TiSn₂S₂Se₄ (Cm) was studied in r2SCAN+D3(BJ), where its cell parameter a equals 13.73 angstrom, its unit-cell parameter b equals 3.696 angstrom and its cell parameter along the c axis equals 8.941 angstrom.

Within r2SCAN meta-GGA, In_Zn in Zr₂AuZn (I4/mmm) (substituted fraction x = 1/8) is found to have a cell parameter a of 4.292 angstrom, a cell parameter along the c axis of 8.297 angstrom, a mean dopant–neighbour distance over the 12 closest atoms of 3.052 angstrom and a relative change in mean atomic volume of 1.206 %.